DFT results

ZrTiB4 in #191 was studied in r2SCAN+rVV10, where its ρ_0λ along c equals 29.82 10⁻¹⁶ Ω m².

Within PBEsol+D3(BJ), 2H-zinc selenide (-1.5% biaxial strain in the (10-10) plane) is found to have a static dielectric constant κ of 9.4. Experimentally, unstrained ZnSe (zincblende, F-43m) has a static permittivity of 9.2.

Ca2IrPt3 in R-3m was studied in DFT (PBEsol), where its lowest optical phonon frequency at Γ (imaginary shown as negative) equals 76.09 cm^-1.

MgTiCu4In2 in #123 was studied in PET-OMat-S (machine-learned potential), where its polycrystalline shear modulus in the Voigt-Reuss-Hill approximation equals 34.70 GPa, its modulus of elasticity (Hill average) equals 92.72 GPa, its elastic constant C11 equals 171.0 GPa, its elastic constant C12 equals 20.64 GPa, its elastic constant C13 equals 89.03 GPa and its elastic constant C33 equals 110.0 GPa.